Simulation summary

Q: What does HSE06 hybrid DFT give for Tc on Hf's site in monoclinic HfO2 in P21/c (charge -1, spin 1, about C1 symmetry, nucleus: Hf with 7 O at 2.04 to 2.24 Å, 3.33 Å from the atom with the most spin)?
A: The ∫(ρ↑ − ρ↓) dV over the atom's Voronoi cell is 0.004 electrons and the d contribution to the site's PAW-sphere spin magnetisation is 0.004 electrons.